Within EAM (force field), ordered W₁.₅Mo₁.₅Ni (No. 99) is found to have an isotropic shear modulus μ (Hill approximation) of 36.76 GPa, a polycrystalline Young's modulus (Hill) of 100.3 GPa, a c11 of 140.8 GPa, a c12 of 115.4 GPa, a c13 of 113.8 GPa and a c33 of 137.4 GPa.

Within MS2, SrC₆ (No. 221) (remark: doubtful) is found to have a mean density of states in a window of roughly ±0.2 eV centred on E_F of 0.351 states/eV per atom.

Within DD-r2SCANH, CH₃N₃O₂S (No. 2) (+2% uniaxial deformation along [001]) is found to have a theoretical E_g^dir of 8.357 eV.

Ta₅Cr₄Mo (No. 123) (at the lattice parameters of Ta₅W₄Mo) was studied in GGA-PBEsol, where its K_0 equals 149 GPa.

Nb₃V (No. 63) (-1% uniaxial deformation along [001]) was studied in SevenNet-0 (machine-learned potential), where its total energy per atom referenced to zero strain equals 0.458 meV/atom and its stress along the uniaxial loading direction (positive for tension) equals -0.847 GPa.

Within MACE-MPA-0 (machine-learned potential), Ba4Co (Fdd2) is found to have a K_0 of 12 GPa.

Within OFR2, Ge9Sn (I-4) is found to have a formation energy of 0.01 eV/atom.

CsMnBiCl₆ (No. 149) was studied in PBEsol+SOC, where its largest local spin magnetic moment μ_spin equals 4.401 Bohr magnetons and its maximum magnitude of the site-projected orbital moment equals 0.004 Bohr magnetons.

Hg₂Be₄Se₃Te₃ (No. 156) was studied in PET-OMat-S (machine-learned potential), where its lowest zone-center optical phonon frequency (negative if imaginary) equals 17.33 cm-1.

C14 TaCo₂ (-0.5% (0001) biaxial strain) was studied in EAM (force field), where its total energy per atom referenced to zero strain equals 0.586 meV/atom and its half-trace of the in-plane stress tensor (compression negative) equals -1.498 GPa.

Within revTPSS, La2Rh4FeP3 (P-4m2) (remark: doubtful: it includes the strain energy of another functional's geometry) is found to have a formation energy of -0.95 eV/atom.

Within SevenNet-0 (machine-learned potential), LaYO2Te (I4mm) (-0.8% biaxial strain in the (001) plane) is found to have a total energy per atom referenced to zero strain of 1.268 meV/atom and a half-trace of the in-plane stress tensor (compression negative) of -1.209 GPa.

Within rev-vdW-DF2, SnTi₃S₈ (No. 166) is found to have a mean density of states in a window of roughly ±0.4 eV centred on E_F of 0.199 states/eV per atom.

Within HSE06+D3, TiSnPtS₆ (No. 146) is found to have a cell volume per atom of 21.0 Å3/atom.

LuZrSi₂ (No. 38) was studied in HSE06, where its lowest zone-center optical phonon frequency (negative if imaginary) equals 139.4 cm-1.

Within GGA-PBEsol, Ba₂Ni₃PdP₈ (No. 115) is found to have a mean density of states in a window of roughly ±0.4 eV centred on E_F of 0.362 states/eV per atom.

Within rev-vdW-DF2, VSn₃Se₈ (No. 164) is found to have a cell volume per atom of 24.7 Å3/atom.

AsS (P63mc) was studied in LDA (remark: doubtful: it includes the strain energy of another functional's geometry), where its energy difference ΔE with respect to the C2/c phase equals 431.1 meV/atom.

Within HSE06+D3, Zr₂SnS₆ (No. 164) is found to have a theoretical E_g^dir of 2.512 eV and a directionally averaged hole effective mass (harmonic mean) of 0.419 mₑ.

Within GGA-PBEsol, MgV2O5 (Cmcm) (at 3 GPa) is found to have a directionally averaged hole effective mass (harmonic mean) of 4.505 mₑ.

Within r2SCAN+rVV10, NiV₂Se₆ (No. 12) (at the lattice parameters of NiNb₂Se₆) is found to have a mean distance to the closest neighbouring atom of 2.415 angstrom and a ⟨d_NN⟩ (V site, 7-fold coordination) of 2.560 angstrom.

C30H20OS (P-1) was studied in LDA (remark: doubtful), where its directionally averaged hole effective mass (harmonic mean) equals 3.058 mₑ.

Within MACE-MPA-0 (machine-learned potential), La₂Cu₂Se₅ (No. 84) (remark: without LO-TO splitting) is found to have a highest-frequency Γ mode without LO–TO splitting of 204 cm-1.

Within PET-OMat-S+D3(BJ) (machine-learned potential), ordered Cd₀.₄Mg₀.₆Se (No. 119) is found to have a formation energy of -0.95 eV/atom.

CoPdSe₃ (No. 161) was studied in PET-OMAD-S (machine-learned potential), where its c44 equals 42.78 GPa, its Voigt-Reuss-Hill Poisson ratio ν_VRH equals 0.354, its polycrystalline longitudinal sound velocity equals 4.625 km s⁻¹, its speed of sound (shear waves, polycrystal) equals 2.199 km s⁻¹ and its Debye temperature derived from elastic moduli equals 282.3 K.

C18H16S2 (P21/c) (at 3 GPa) was studied in TASK (remark: doubtful), where its directionally averaged hole effective mass (harmonic mean) equals 2.687 mₑ.

InSnCu₂ (No. 164) (ordered P3̄m1 structure with 75% unlike-atom pairs) was studied in LDA, where its formation energy equals -0.03 eV/atom.

Within GGA-PBEsol, ThCr2Si2-type BaPd₂As₂ is found to have a lowest zone-center optical phonon frequency (negative if imaginary) of -32.76 cm-1.

Within GW (G0W0 from r2SCAN), H₂Cd₂O₃ (No. 164) is found to have a theoretical E_g^dir of 2.075 eV.

Within GGA-PBEsol, BaSbH (No. 1) is found to have a lowest zone-center optical phonon frequency (negative if imaginary) of 78.41 cm-1.

Within r²SCAN, IrPtNi2Al4 (I4mm) is found to have a K_0 of 197 GPa.

LaAuGa₂Al₄ (No. 123) was studied in GGA-PBEsol, where its mean density of states in a window of roughly ±0.2 eV centred on E_F equals 0.248 states/eV per atom, its isotropic shear modulus μ (Hill approximation) equals 46.81 GPa, its polycrystalline Young's modulus (Hill) equals 119.8 GPa, its c11 equals 131.3 GPa, its c12 equals 64.05 GPa and its c13 equals 69.91 GPa.